First-principles data

When In4Sb3As [P-43m] is calculated with G₀W₀@HSE06 with spin-orbit coupling, the signed inversion gap at the G0W0 level (negative when bands are inverted) is 0.05 eV and the class margin from G₀W₀ quasiparticle energies is 0.05 eV.

When CdTa2N3 [P63/mcm] is calculated with G₀W₀@HSE06 with spin-orbit coupling, the signed inversion gap at the G0W0 level (negative when bands are inverted) is -0.45 eV and the class margin from G₀W₀ quasiparticle energies is 0.38 eV.

When Mg2CdTe3 [I-4m2] is calculated with G₀W₀@HSE06 with spin-orbit coupling, the signed inversion gap at the G0W0 level (negative when bands are inverted) is 3.04 eV and the class margin from G₀W₀ quasiparticle energies is 3.04 eV.

We ran G₀W₀@HSE06 with spin-orbit coupling on AgGaTe2 [I-42d] and found that its signed inversion gap at the G0W0 level (negative when bands are inverted) is 1.28 eV and its class margin from G₀W₀ quasiparticle energies is 1.28 eV.